Q: What does r2SCAN+rVV10 give for the reaction Hf(NMe2)4 → Hf(NMe2)3* + NMe2* (Hf(NMe2)4 = tetrakis(dimethylamido)hafnium) at a full inhibitor layer of diethyl disulfide (bound by Et2S2 → 2 C2H5S*; 2.7 per nm²), less one molecule per cell, on bare W(110) (1.48 nm² cell) (remark: an unconfirmed saddle; the inhibitors move aside, over an unknown barrier; the reference layer relaxed to a lower form)?
A: The Bader charge of the reacting W atom at the transition state is 0.38 e, the Bader charge of the reacting Hf atom at the transition state is 2.25 e and the Bader charge of the reacting N atom at the transition state is -1.19 e.